First-principles data

Ba<sub>2</sub>Au<sub>3</sub>Sn<sub>4</sub>As (#115), neutral antisite gold on the tin sublattice (site 1 of 3), 30-atom cell by GGA-PBEsol → density of states within about 0.4 eV of the Fermi level 0.437 states/eV per atom
MoGeSi (#129), neutral silicon-site vacancy, 24-atom cell by MS1 → density of states within about 0.4 eV of the Fermi level 0.339 states/eV per atom
Ti2PSb (P63/mmc), Sn substituting for Sb, 1 in 8 by HISS → density of states within about 0.4 eV of the Fermi level 0.345 states/eV per atom
AuAg<sub>2</sub>GeSe<sub>4</sub> (#82), lithium substituting for silver (site 2 of 2), 1 in 8 by HSE06 → density of states within about 0.4 eV of the Fermi level 0.456 states/eV per atom
LaYRu<sub>2</sub>Zn (#8), hafnium substituting for yttrium, 1 in 6 by AM05 → density of states within about 0.4 eV of the Fermi level 0.816 states/eV per atom
Co<sub>2</sub>HfSi<sub>2</sub> (#139), indium substituting for hafnium, 20% In by MVS → density of states within about 0.4 eV of the Fermi level 0.567 states/eV per atom
HfNb<sub>2</sub>WSi<sub>2</sub> (#42) by HSE06 → density of states within about 0.4 eV of the Fermi level 0.476 states/eV per atom
Sc<sub>2</sub>Ag<sub>3</sub> (#139), cadmium substituting for silver (next to 9 Ag and 5 Sc), 1 in 15 by vdW-DF-C09 → density of states within about 0.4 eV of the Fermi level 0.727 states/eV per atom
ScPt<sub>4</sub>Au (#216) by HSE06 → density of states within about 0.4 eV of the Fermi level 0.421 states/eV per atom
Ta<sub>3</sub>NbV<sub>2</sub>C<sub>3</sub> (#8), neutral native vanadium interstitial, 27-atom cell by GGA-PBEsol → density of states within about 0.4 eV of the Fermi level 0.450 states/eV per atom
TaNiGe (Pnma) by LDA → density of states within about 0.4 eV of the Fermi level 0.559 states/eV per atom
Rh<sub>3</sub>CuGa<sub>4</sub> (#12) by HSE06 → density of states within about 0.4 eV of the Fermi level 0.209 states/eV per atom
ordered Ta<sub>0.5</sub>Nb<sub>2.5</sub>Ir (#115), neutral antisite iridium on the tantalum sublattice, 32-atom cell by GGA-PBEsol → density of states within about 0.4 eV of the Fermi level 0.776 states/eV per atom
Pt3TeSSe4 (P3m1) by rMGGAC → density of states within about 0.4 eV of the Fermi level 0.182 states/eV per atom
Pd8InAl2 (P-1), neutral Al vacancy, 33-atom cell by HSE06 (remark: doubtful: the average over energy may be far from the value at the Fermi level itself, and can even change the other way) → density of states within about 0.4 eV of the Fermi level 0.286 states/eV per atom
paolovite (Pd<sub>2</sub>Sn), gallium substituting for tin, 1 in 8 by r²SCAN → density of states within about 0.4 eV of the Fermi level 0.315 states/eV per atom
ScFe<sub>6</sub>Ga<sub>6</sub> (#12), aluminum substituting for gallium (site 2 of 3), 1 in 12 by HSE06 → density of states within about 0.4 eV of the Fermi level 0.353 states/eV per atom, spin polarisation near the Fermi level -17.29 %, net spin moment of the cell 30.35 μB, largest spin moment on one atom 2.904 μB
AlSb (Cmcm) by HSE12 → density of states within about 0.4 eV of the Fermi level 0.244 states/eV per atom
θ-tantalum nitride (#187), iridium substituting for tantalum, 1 in 18 by HSE06 → density of states within about 0.4 eV of the Fermi level 0.046 states/eV per atom
TiMo<sub>3</sub>S<sub>7</sub>Se (#6), neutral sulfur-site vacancy (site 4 of 7), 24-atom cell by TM → density of states within about 0.4 eV of the Fermi level 0.189 states/eV per atom
RuRh<sub>2</sub>NiAl<sub>4</sub> (#38), neutral antisite nickel on the rhodium sublattice (site 1 of 2), 32-atom cell by TM → density of states within about 0.4 eV of the Fermi level 0.354 states/eV per atom
Mg3Y3AgCuZn (P3), Sn substituting for Zn, 1 in 6 by r2SCAN+SOC → density of states within about 0.4 eV of the Fermi level 0.749 states/eV per atom
FeB-type YCu (Pnma), neutral Cu vacancy, 32-atom cell by HSEsol → density of states within about 0.4 eV of the Fermi level 0.598 states/eV per atom
TaCo<sub>2</sub>Al (#225), gold substituting for cobalt, 1 in 16 by r²SCAN → density of states within about 0.4 eV of the Fermi level 0.183 states/eV per atom, spin polarisation near the Fermi level 59.01 %, net spin moment of the cell 18 μB, largest spin moment on one atom 1.357 μB
Zr5S2 (P-1) by HSE12s → density of states within about 0.4 eV of the Fermi level 0.541 states/eV per atom
Sr<sub>2</sub>CoPdN (#123), potassium substituting for strontium, 1 in 12 by GGA-PBEsol → density of states within about 0.4 eV of the Fermi level 0.468 states/eV per atom
ordered Zr<sub>0.5</sub>Ti<sub>0.5</sub>Te<sub>2</sub> (#10), scandium substituting for titanium, 1 in 4 by r2SCAN+D3(BJ) → density of states within about 0.4 eV of the Fermi level 0.266 states/eV per atom
Fe<sub>13</sub>Ge<sub>3</sub> (#221) by BEEF-vdW → density of states within about 0.4 eV of the Fermi level 0.869 states/eV per atom, spin polarisation near the Fermi level -31.99 %, largest spin moment on one atom 2.544 μB
ordered NiGe<sub>0.25</sub>Si<sub>0.75</sub> (#31) by r²SCAN → density of states within about 0.4 eV of the Fermi level 0.278 states/eV per atom
Co<sub>2</sub>PtNi (#123), neutral carbon interstitial, 32-atom cell by MVS → density of states within about 0.4 eV of the Fermi level 0.916 states/eV per atom, spin polarisation near the Fermi level -74.58 %, net spin moment of the cell 40.01 μB, largest spin moment on one atom 2.049 μB
Ni<sub>3</sub>AgAl<sub>4</sub> (#123) by HSE06 → density of states within about 0.4 eV of the Fermi level 0.256 states/eV per atom
FeSi-type PdAl, hafnium substituting for palladium, 1 in 16 by TM → density of states within about 0.4 eV of the Fermi level 0.261 states/eV per atom